{"compound": "Ta2ZrHfSe8", "space_group": "P2/m, No. 10", "method": "PET-OMAD-S (machine-learned potential)", "remark": "doubtful: it includes the strain energy of another functional's geometry", "formation energy from the elements [eV/atom]": -1.05}
{"compound": "Ni3Fe5Mn8", "space_group": "P4/mmm, No. 123", "method": "PBE", "lattice parameter along the a axis [Å]": 5.705, "lattice parameter c [Å]": 5.725}